C4H8N2OS [P2_1/c], pressure: 2 GPa by r2SCAN+D3(BJ) → distance from H to its farthest first-shell neighbor 1.093 Å, volumetric strain -12.32 %
scheelite-type BaWO4 [I4_1/a], (100) biaxial strain, ε = +1% by SevenNet-0 (machine-learned potential) → atomic volume 17.8 Å³ per atom
CsMg3ZnPAs2 [Pmm2], (010) biaxial strain, ε = -1.5% by DFT-HSE06 → computed bandgap 1.58 eV
V2CTe [P6_3/mmc] by DFT-PBEsol → minimum optical phonon frequency ω_min at the Γ point (imaginary modes negative) 63.19 cm^-1
InAl5N5Sb [Cm] by DFT-r2SCAN → near-Fermi-level density of states (DOS, window half-width ≈ 0.4 eV) 0.121 states/eV per atom
LaPd3 [P6_3/mmc] by DFT-r2SCAN → minimum optical phonon frequency ω_min at the Γ point (imaginary modes negative) 53.24 cm^-1
cubic perovskite CsTaO3 by DFT-PBEsol → computed minimum direct band gap 1.782 eV
In2Pb5 [R-3m] by DFT (LDA) → atomic volume 28.6 Å³ per atom
corundum-type Mg4Ta2O9 [P-3c1] by B3LYP → computed minimum direct band gap 6.266 eV
CaMgMo2N6 [P1], (010) biaxial strain, ε = +1% by DFT-r2SCAN (remark: doubtful) → mh* (harmonic average over directions) 1.109 m0
C3Se8 [P-1] by HSE06+D3 → atomic volume 25.3 Å³ per atom
UNi5 [F-43m], +3% biaxial strain parallel to (001), zero out-of-plane strain by DFT-r2SCAN (remark: without LO-TO splitting) → maximum zone-center phonon frequency (no LO-TO splitting) 362 cm^-1